DFT results

Crystal; Case; Functional; Remark; Result
amorphous HfO2 with 6.7 OH per nm²; "reaction O-H* + HfCp(OMe)3 → O-Hf(OMe)3* + CpH (HfCp(OMe)3 = (cyclopentadienyl)trimethoxohafnium) at a full inhibitor layer of acetic acid (bound by AcOH + OH* → C2H3O2* + H2O; 6.7 per nm²), less one molecule per cell,, 1.19 nm² cell, gas at 10 Pa"; transition-state theory on optB88-vdW//r²SCAN+rVV10; "not checked against measurements; a surface atom is drawn up, over an unknown barrier; an unconfirmed saddle; one patch of a glass that a learned potential made; with estimated vibrations"; "log10 of the net rate per site in s⁻¹, ignoring competing reactions (150 °C) -12.5; log10 of the net rate per site in s⁻¹, ignoring competing reactions (250 °C) -11.5; log10 of the net rate per site in s⁻¹, ignoring competing reactions (350 °C) -10.8"
bare Cu(111); "reaction [C4H9O3P]H* + Ru(EtCp)2 → [C4H9O3P]Ru(EtCp)* + EtCpH (Ru(EtCp)2 = bis(ethylcyclopentadienyl)ruthenium) at a full inhibitor layer of butylphosphonic acid (bound by BuPO3H2 → PC4H10O3* + ½ H2; 5.4 per nm²), less one molecule per cell,, 1.48 nm² cell, gas at 10 Pa"; transition-state theory on rev-vdW-DF2//r²SCAN+rVV10; "not checked against measurements; a higher saddle may lie on the way; no saddle was found; the products lie above the transition state; the reference layer relaxed to a lower form; with estimated vibrations"; "log10 of the net rate per site in s⁻¹, ignoring competing reactions (150 °C) -29.5; log10 of the net rate per site in s⁻¹, ignoring competing reactions (250 °C) -23.0; log10 of the net rate per site in s⁻¹, ignoring competing reactions (350 °C) -18.7"
Si0.5Ge0.5(100) terminated with OH on the Si atom and H on the Ge atom of every dimer, on alternate sides of the row; "reaction Ge-H* + MoCl5 → Ge-MoCl4* + HCl at a full inhibitor layer of (dimethylamino)trimethylsilane (bound by SiMe3(NMe2) + H* → SiC3H9* + C2H7N; 3.3 per nm²), surface cell area 1.22 nm², p = 10 Pa"; transition-state theory on HSE06-D3(BJ)//r²SCAN+rVV10; "not checked against measurements; an electron may have moved between the precursor and the surface; from a constrained structure, not a true saddle; its electronic state is in doubt; one random arrangement of the alloy; the final products' energy is unknown; with estimated vibrations"; "log10 of the net rate per site in s⁻¹, ignoring competing reactions (250 °C) -29.9; log10 of the net rate per site in s⁻¹, ignoring competing reactions (400 °C) -23.3; log10 of the net rate per site in s⁻¹, ignoring competing reactions (550 °C) -19.0"
disordered RuO2 layer on Ru(0001), with 3.8 OH per nm² (a model of ruthenium's native oxide); "reaction O-[C4H12NSi]* + Hf(NMe2)4 → O-Hf(NMe2)3* + [C4H12NSi]NMe2 (Hf(NMe2)4 = tetrakis(dimethylamido)hafnium) at a full inhibitor layer of bis(dimethylamino)dimethylsilane (bound by SiMe2(NMe2)2 + H* → SiC4H12N* + C2H7N; 1.9 per nm²), 1.57 nm² cell, gas at 10 Pa"; transition-state theory on r²SCAN+rVV10; "not checked against measurements; from a constrained structure, not a true saddle; one patch of a glass that a learned potential made; with estimated vibrations"; "log10 of the net rate per site in s⁻¹, ignoring competing reactions (150 °C) -6.3; log10 of the net rate per site in s⁻¹, ignoring competing reactions (250 °C) -6.1; log10 of the net rate per site in s⁻¹, ignoring competing reactions (350 °C) -6.0"
bare Ru(0001); "reaction HfCp2Me2 → C12H15Hf* + H* (by C-H scission; HfCp2Me2 = bis(cyclopentadienyl)dimethylhafnium) at a full inhibitor layer of 3-hexyne (bound by hexyne → C6H9* + ½ H2; 3.2 per nm²), 1.57 nm² cell, gas at 10 Pa"; transition-state theory on optB88-vdW//r²SCAN+rVV10; "not checked against measurements; assumes that the H is carried off; the inhibitors move aside, over an unknown barrier; with estimated vibrations"; "log10 of the net rate per site in s⁻¹, ignoring competing reactions (150 °C) -26.1; log10 of the net rate per site in s⁻¹, ignoring competing reactions (250 °C) -21.8; log10 of the net rate per site in s⁻¹, ignoring competing reactions (350 °C) -18.8"
pristine W(110); "reaction MoO2(acac)2 → C10H13MoO6* + H* (by C-H scission; MoO2(acac)2 = bis(acetylacetonato)dioxomolybdenum) at a full inhibitor layer of (dimethylamino)trimethylsilane (bound by SiMe3(NMe2) → SiC5H14N* + ½ H2; 2.0 per nm²), surface cell area 1.48 nm², p = 10 Pa"; transition-state theory on r²SCAN+rVV10; "not checked against measurements; assumes that the H is carried off; with estimated vibrations"; "log10 of the net rate per site in s⁻¹, ignoring competing reactions (150 °C) -20.0; log10 of the net rate per site in s⁻¹, ignoring competing reactions (250 °C) -13.7; log10 of the net rate per site in s⁻¹, ignoring competing reactions (350 °C) -9.4"
amorphous Al2O3 with 7.2 F per nm²; reaction Ru(dmbd)(CO)3 → Ru(dmbd)(CO)2* + CO (Ru(dmbd)(CO)3 = tricarbonyl(2,3-dimethylbutadiene)ruthenium), 1.11 nm² cell, gas at 10 Pa; transition-state theory on optB88-vdW//r²SCAN+rVV10; "r2SCAN+rVV10 missed its lab check on sticking probabilities; one patch of a glass that a learned potential made; the slab has a lower form"; "log10 of the net rate per site in s⁻¹, ignoring competing reactions (150 °C) -3.9; log10 of the net rate per site in s⁻¹, ignoring competing reactions (250 °C) -2.9; log10 of the net rate per site in s⁻¹, ignoring competing reactions (350 °C) -2.6; log10 of the net rate per site in s⁻¹, ignoring competing reactions (450 °C) -2.3"
clean (100)-oriented TiN surface; "reaction C6H9* + H2 → BuCCH + H* at a full inhibitor layer of 1-hexyne (bound by BuCCH → C6H9* + ½ H2; 5.6 per nm²), surface cell area 1.78 nm², p = 10 Pa"; transition-state theory on optB88-vdW//r²SCAN+rVV10; "r2SCAN+rVV10 missed its lab check on layers' densities and losses; may be too slow, as its settled product isn't used"; "log10 of the net rate per site in s⁻¹, ignoring competing reactions (150 °C) -13.2; log10 of the net rate per site in s⁻¹, ignoring competing reactions (250 °C) -9.1; log10 of the net rate per site in s⁻¹, ignoring competing reactions (350 °C) -6.3; log10 of the net rate per site in s⁻¹, ignoring competing reactions (450 °C) -4.4"